[HSE06 on r2SCAN+rVV10 geometries] a free-standing (001) film of 4 cation layers cut from α-PbO2-type (Pbcn) TiO2, indexed on a 4.5 × 5.5 × 4.9 Å cell, bare (remark: not checked against measurements; these methods wrongly put other TiO2 phases below rutile): energy relative to bulk rutile (P42/mnm) = 433.6 meV per cation, bulk energy of the corresponding polymorph with respect to rutile (P42/mnm) = -6.7 meV per cation